Crystal  Symmetry  Case  Functional  Remark  Result  measured
Zn5CuO6  P-4m2  -  PBE  -  density of states within about 0.4 eV of the Fermi level 0.233 states/eV per atom; spin polarisation near the Fermi level -56.95 %; largest spin moment on one atom 0.573 μB  -
stishovite (silica)  P42/mnm  -  LDA  doubtful: it includes the strain energy of another functional's geometry  formation energy -3.05 eV per atom  formation enthalpy -3.0207 eV/atom (stishovite, 298 K)
HfTi2CN2  Immm  -  PBE  -  volume 10.6 Å³ per atom  -
MgO  -  sheet  PBEsol  -  mean distance to the nearest neighbour 1.985 Å; height between the outermost atoms 0.000 Å; lattice constant a 2.807 Å; mean distance from the Mg site to its 4 nearest neighbours 1.985 Å  -
AlGaCoPd  P4mm  -  SevenNet-l3i5 (machine-learned potential)  -  elastic constant C44 38.65 GPa; Poisson's ratio (Hill average) 0.406; longitudinal speed of sound in a polycrystal 5.320 km/s; transverse speed of sound in a polycrystal 2.120 km/s; elastic Debye temperature 301.1 K  -
GaAs (gallium arsenide)  P63/mmc  -  PET-OMAD-S (machine-learned potential)  -  bulk modulus 76 GPa  GaAs (F-43m): bulk modulus 76 GPa (polycrystal, 298 K)
cubic perovskite barium titanate  -  +1.2% biaxial strain in the (111) plane  PBE  -  lattice constant a 4.054 Å; density 5.814 g/cm³; mean distance to the nearest neighbour 2.191 Å; shortest distance from Ba to its first shell of neighbours 2.849 Å; longest distance from Ba to its first shell of neighbours 2.883 Å; strain normal to the (111) plane -0.599 %  unstrained BaTiO3 (cubic perovskite, Pm-3m): a = 4 Å (high-temperature paraelectric phase); unstrained BaTiO3 (cubic, Pm-3m): density 6.017 g/cm³ (above 393 K)
Al2Ga2P3As  Cm  -  PET-OMAD-S (machine-learned potential)  -  volume 20.9 Å³ per atom  -